Computed values

At the rev-vdW-DF2 level, CdI2-type silicon(IV) sulfide (P-3m1, trigonal) (at a pressure of 3 GPa) shows a computed VBM–CBM gap of 1.10 eV.